Simulation summary

SmYCo (Immm), -1% biaxial strain in the (100) plane
functional: DFT-PBEsol
remark: doubtful
longest Y bond length in the first coordination shell: 2.754 Å
strain component in the direction normal to (100): 0.693 %